At the r2SCAN+rVV10 level, a single Pt adatom on Cu(111) under 1.5% of biaxial compression shows a nearest-neighbour distance to Cu at the preferred adsorption site of 2.40 Å, a vertical adatom height in the most favourable adsorption site, referenced to the clean surface's outermost atom of 1.86 Å, a Bader charge q in the most favorable site of -0.47 e and a magnitude of the adatom's Hirshfeld magnetic moment (spin only) at the lowest-energy site of 0.00 Bohr magnetons.